Computed values

Q: What does DFT-PBE give for TiZr2Pb3O9 in Amm2 (under 4 GPa)?
A: The cell parameter a is 4.058 Å, the lattice constant b is 17.38 Å, the c is 5.887 Å, the theoretical density is 7.968 g/cm³, the average nearest-neighbour interatomic distance is 2.071 Å and the shortest center-to-vertex distance in the O coordination polyhedron is 1.857 Å.

Q: What does DFT (LDA) give for a 2D slab of HfWTe4 (lattice fixed to that of WMoTe4)?
A: The DOS within ~0.2 eV of EF is 0.702 states/eV per atom.